crystal  symmetry  theory  average volume per atom [A^3/atom]
Ba2Os2Cu4As3P2  I4/mmm  r²SCAN  19